Computed values

formula  functional  remark  formation energy E_f [eV]
HfO2 monovacancy (3-fold coordinated site, Δμ(O) = −2.1 eV)  HSE06  Fermi level 2 eV below the conduction edge  4.13